Formula; Symmetry; Functional; Young's modulus (Y) [GPa]
tetragonal Ba1 Mn2 Nd1 O5; P4/mmm, No. 123; r2SCAN; 197
tetragonal K1 O6 Sr1 Ta2; P4/mmm, No. 123; r2SCAN+rVV10; 298